We ran LDA on AgYGaSn in Pmmm, no. 47 (remark: doubtful: it includes the strain energy of another functional's geometry) and found that its formation energy is -0.48 eV per atom.
We ran vdW-DF-C09 on Zn2Pb2BiAsSb2 in P1, no. 1 and found that its formation energy is 0.17 eV per atom.
We ran PET-MAD-S 1.6 (machine-learned potential) on BePb2SnTe4 in P2/m, no. 10 and found that its formation energy is -0.21 eV per atom.
We ran MS-B86bl on chalcopyrite CuGaS2 in I-42d (remark: doubtful: it includes the strain energy of another functional's geometry) and found that its formation energy is -0.48 eV per atom.